Calculated properties

[PBEsol on HSE06 geometries] α-quartz silica (P3221, no. 154), complex of a H interstitial defect and a substitutional Hf impurity at the Si site (H_i–Hf_Si), charge 0, spin 1/2, about C1 symmetry, nucleus: Hf with 4 O at 1.91 to 1.93 Å and 1 H at 2.34 Å, part of the defect, 2.34 Å from the atom with the most spin (remark: this charge is never the stable one; the isotropic part lacks core polarization): isotropic ¹⁷⁷Hf hyperfine coupling a = 3.48 MHz, axial ¹⁷⁷Hf hyperfine coupling b (A∥ = a + 2b) = 4.51 MHz